Computed values

At the r2SCAN meta-GGA level, Sn4AgIr3Sr2 (P-4m2, No. 115) shows a 5d-projected electron count per Ir site in the occupied bands of 8.3, a normalized first moment of the occupied Ir 5d projected density of states about EF of -2.38 eV, a 4d-projected electron count per Ag site in the occupied bands of 9.8, a normalized first moment of the occupied Ag 4d projected density of states about EF of -5.56 eV, a 5s-projected electron count per Sn site in the occupied bands of 1.5 and a normalized first moment of the occupied Sn 5s projected density of states about EF of -7.86 eV.
At the r2SCAN+rVV10 level, C24H22N8O8Zn (P-1, No. 2) shows a 3d-projected electron count per Zn site in the occupied bands of 10, an occupied Zn 3d band centre relative to the VBM of -4.70 eV, a 2p-projected electron count per C site in the occupied bands of 2.8, an occupied C 2p band centre relative to the VBM of -5.08 eV, a 2p-projected electron count per O site in the occupied bands of 4.7 and an occupied O 2p band centre relative to the VBM of -4.03 eV.
At the r2SCAN+rVV10 level, Th2LiNa3Te6 (C2/m, No. 12) shows a 6d-projected electron count per Th site in the occupied bands of 2.4, a 5f-projected electron count per Th site in the occupied bands of 0.6, an occupied Th 5f band centre relative to the VBM of -0.73 eV, a 5s-projected electron count per Te site in the occupied bands of 1.7, an occupied Te 5s band centre relative to the VBM of -9.73 eV and a 5p-projected electron count per Te site in the occupied bands of 4.7.
According to r2SCAN+rVV10, CH3NH3C4H5O6 (P1, No. 1) has a 2p-projected electron count per C site in the occupied bands of 2.4, an occupied C 2p band centre relative to the VBM of -5.54 eV, a 1s-projected electron count per H site in the occupied bands of 0.5, an occupied H 1s band centre relative to the VBM of -5.83 eV, a 2p-projected electron count per O site in the occupied bands of 4.7 and an occupied O 2p band centre relative to the VBM of -3.49 eV.
At the r2SCAN meta-GGA level, LaMoB4 (Pbam) shows a 5d-projected electron count per La site in the occupied bands of 2.0, an occupied La 5d band centre relative to the VBM of -3.41 eV, a 4f-projected electron count per La site in the occupied bands of 0.2, an occupied La 4f band centre relative to the VBM of -2.09 eV, a 4d-projected electron count per Mo site in the occupied bands of 4.9 and an occupied Mo 4d band centre relative to the VBM of -2.71 eV.
According to r2SCAN+rVV10, Bi2RuZr3Y3 (P-62m, No. 189) has a 6s-projected electron count per Bi site in the occupied bands of 1.6, a normalized first moment of the occupied Bi 6s projected density of states about EF of -11.51 eV, a 6p-projected electron count per Bi site in the occupied bands of 3.8 and a normalized first moment of the occupied Bi 6p projected density of states about EF of -3.15 eV.
According to r2SCAN meta-GGA, Sn4AuCo (P4/mmm, No. 123) has a 3d-projected electron count per Co site in the occupied bands of 8.0, a normalized first moment of the occupied Co 3d projected density of states about EF of -1.66 eV, a 5d-projected electron count per Au site in the occupied bands of 9.6, a normalized first moment of the occupied Au 5d projected density of states about EF of -5.65 eV, a 5s-projected electron count per Sn site in the occupied bands of 1.5 and a normalized first moment of the occupied Sn 5s projected density of states about EF of -7.53 eV.
According to r2SCAN meta-GGA, CuPd8Sr3 (R3m, No. 160) has a 4d-projected electron count per Pd site in the occupied bands of 9.5, a normalized first moment of the occupied Pd 4d projected density of states about EF of -2.53 eV, a 3d-projected electron count per Cu site in the occupied bands of 9.9 and a normalized first moment of the occupied Cu 3d projected density of states about EF of -1.98 eV.
At the r2SCAN meta-GGA level, Zn2PtMg8 (C2/m, No. 12) shows a 5d-projected electron count per Pt site in the occupied bands of 9.5, a normalized first moment of the occupied Pt 5d projected density of states about EF of -3.47 eV, a 3d-projected electron count per Zn site in the occupied bands of 10 and a normalized first moment of the occupied Zn 3d projected density of states about EF of -7.53 eV.
At the r2SCAN+U level, FeGe2O4 (P4_122, No. 91) shows a 3d-projected electron count per Fe site in the occupied bands of 6.2, an occupied Fe 3d band centre relative to the VBM of -3.53 eV, a 4s-projected electron count per Ge site in the occupied bands of 1.2, an occupied Ge 4s band centre relative to the VBM of -6.58 eV, a 4p-projected electron count per Ge site in the occupied bands of 1.0 and an occupied Ge 4p band centre relative to the VBM of -5.45 eV.
According to r2SCAN+rVV10, ZnIn2Cl2F2 (C2/m) has a 3p-projected electron count per Cl site in the occupied bands of 5.6, an occupied Cl 3p band centre relative to the VBM of -3.65 eV, a 2p-projected electron count per F site in the occupied bands of 5.6 and an occupied F 2p band centre relative to the VBM of -5.52 eV.
According to r2SCAN meta-GGA, LaIn(AsO4)2 (I-4) has a 2p-projected electron count per O site in the occupied bands of 4.9 and an occupied O 2p band centre relative to the VBM of -2.23 eV.
At the r2SCAN meta-GGA level, dibarium germanate (Ba2GeO4) (P2_1/m, No. 11) shows a 2p-projected electron count per O site in the occupied bands of 5.2 and an occupied O 2p band centre relative to the VBM of -1.30 eV.
At the r2SCAN meta-GGA level, AlCuLa (C2/m, No. 12) shows a 5d-projected electron count per La site in the occupied bands of 2.3, a normalized first moment of the occupied La 5d projected density of states about EF of -2.07 eV, a 4f-projected electron count per La site in the occupied bands of 0.2, a normalized first moment of the occupied La 4f projected density of states about EF of -1.52 eV, a 3d-projected electron count per Cu site in the occupied bands of 9.7 and a normalized first moment of the occupied Cu 3d projected density of states about EF of -3.58 eV.
At the r2SCAN meta-GGA level, Ni6ZnAl3 (P21/m) shows a 3d-projected electron count per Ni site in the occupied bands of 8.9, a normalized first moment of the occupied Ni 3d projected density of states about EF of -2.06 eV, a 3d-projected electron count per Zn site in the occupied bands of 9.9, a normalized first moment of the occupied Zn 3d projected density of states about EF of -7.57 eV, a 3p-projected electron count per Al site in the occupied bands of 2.5 and a normalized first moment of the occupied Al 3p projected density of states about EF of -4.42 eV.
According to r2SCAN meta-GGA, Ba2BiRuO6 (P63/mmc) has a 5p-projected electron count per Ba site in the occupied bands of 5.9, an occupied Ba 5p band centre relative to the VBM of -13.08 eV, a 6s-projected electron count per Bi site in the occupied bands of 1.6, an occupied Bi 6s band centre relative to the VBM of -8.51 eV, a 6p-projected electron count per Bi site in the occupied bands of 1.3 and an occupied Bi 6p band centre relative to the VBM of -5.20 eV.